DFT results

Crystal & Space group & Theory & Mass density [g/cm^3] & Energy above the convex hull of competing phases [meV atom⁻¹] & Crystal binding energy relative to isolated atoms [eV per atom] \\
\hline
SrAlO2F & P31c & DFT (r2SCAN) & 3.68 & 149 & 5.85 \\